First-principles data

Compound & System & Functional & Remark & Result \\
\hline
clean (101) facet of anatase-phase TiO2 & ordered monolayer of the carboxylic acid C12H22O2 (R-COOH → RCOO* + H*, R = undec-10-enyl, H* on a surface anion) & optB88-vdW on rev-vdW-DF2 geometries & this kind of calculation missed its lab check & most favourable monolayer density in terms of energy per molecule (of 2.58, 3.45 and 5.17) 3.45 molecules/nm² \\
bare La2O3(0001) in its hexagonal polymorph & ordered monolayer of the amine C10H6F17N (R-NH2 → RNH2*, R = 1H,1H,2H,2H-perfluorodecyl) & r2SCAN+rVV10 on rev-vdW-DF2 geometries & this kind of calculation missed its lab check & most favourable monolayer density in terms of energy per molecule (of 2.49, 2.99 and 3.74) 2.99 molecules/nm² \\